{"formula": "cubic diamond (C)", "case": "S(C), neutral charge state", "xc": "HSE06", "remark": "from a small supercell, whose images affect the defect strongly; the force constants are rough", "k_stretch(S–C) for the 3 nearest C atoms [eV/Å²]": 22.3, "S–C stretching force constant for the 4th nearest C atom [eV/Å²]": 7.1}